Computed values

one-shot HSE06 on r2SCAN+rVV10 orbitals and geometries gives a freestanding Hf₀.₅Zr₀.₅O₂ membrane with (011) faces and 8 cation layers, derived from the monoclinic P21/c polymorph (layered Hf/Zr ordering, 3 adsorbed NH₃ per face, 38 Å² surface cell) (remark: not checked against measurements; sensitive to the arrangement of H) a change in ionisation energy from the bare film (from the bulk band edge, mean of both faces) of -1.89 eV.

HSE06 on r2SCAN+rVV10 geometries predicts that a freestanding ZrO₂ membrane with (100) faces and 6 cation layers, derived from the centrosymmetric Pbcn polymorph (O exchanged for NH on both surfaces at 1 per 29 Å² each, indexed to lattice parameters 5.0, 5.6 and 5.2 Å) (remark: not checked against measurements; the Pbcn crystal isn't quite a minimum; the bare film is only metastable; it may have no barrier to the lower form; sensitive to the arrangement of H; only metastable) has a change in ionisation energy from the bare film (from the bulk band edge, mean of both faces) of -1.18 eV.

one-shot HSE06 on r2SCAN+rVV10 orbitals and geometries gives a free-standing (011) film of 8 cation layers cut from polar orthorhombic (Pca21) HfO2 (polar axis c, with 3 HF taken up on each face per 37 Å² cell) (remark: not checked against measurements; the bare film is only metastable; sensitive to the arrangement of H) a change in ionisation energy from the bare film (from the bulk band edge, mean of both faces) of 1.33 eV.